Task: estimate the r²SCAN+U+rVV10 result for NaMnInCl6 (space group P42nm).
Answer: electron effective mass 0.65 m_e

Q: What does r²SCAN+rVV10 give for RaSn2Cl6 (space group C2/m)?
A: The electron effective mass is 0.62 m_e.

Task: estimate the r2SCAN result for Ca2PbO4 (space group Pbam).
Answer: electron effective mass 0.41 m_e

Task: estimate the r²SCAN+rVV10 result for C16H12N2S2 (space group P21/m).
Answer: electron effective mass 3.50 m_e

Task: estimate the r²SCAN+rVV10 result for S2ICl (space group P-1).
Answer: electron effective mass 2.20 m_e

Q: What does r2SCAN give for LiCd2GaO4 (space group I-4)?
A: The electron effective mass is 0.29 m_e.

Task: estimate the r²SCAN+rVV10 result for RbK2US4 (space group P2/m).
Answer: electron effective mass 21.00 m_e

Q: What does r²SCAN+rVV10 give for Na3Y3NpSe8 (space group R-3m)?
A: The electron effective mass is 4.30 m_e.

Task: estimate the r2SCAN result for BaSrMgSi2O7 (space group P21).
Answer: electron effective mass 0.47 m_e

Task: estimate the r2SCAN result for BaNH (space group Cmcm).
Answer: electron effective mass 0.40 m_e

Task: estimate the r2SCAN result for Ba3Y2O5Cl2 (space group I4/mmm).
Answer: electron effective mass 0.64 m_e

Task: estimate the r²SCAN+rVV10 result for Ca6Bi3P (space group C2/m).
Answer: electron effective mass 0.17 m_e

Task: estimate the r²SCAN+rVV10 result for RbLiHfSe3 (space group Cmcm).
Answer: electron effective mass 0.54 m_e

Q: What does r²SCAN+rVV10 give for KAgPuS3 (space group Cmcm)?
A: The electron effective mass is 7.10 m_e.

Q: What does r²SCAN+rVV10 give for CsCuTcBr6 (space group P312)?
A: The electron effective mass is 6.00 m_e.

Q: What does r²SCAN+rVV10 give for Mo2TeS3 (space group P3m1)?
A: The electron effective mass is 0.62 m_e.